Calculated properties

InNbO4 (P2/c), Ni substituting for In, 1 in 4
functional: PBEsol
remark: doubtful
substitution energy: 3.4 eV

ZnIr2Mg3Si2 (P3m1, trigonal), Cu substituting for Mg (Cu_Mg) (next to 4 Ir, 4 Mg and 3 Si), sublattice concentration 1/12
functional: HSE06
remark: doubtful: it includes the strain energy of another functional's geometry
substitution energy: 0.6 eV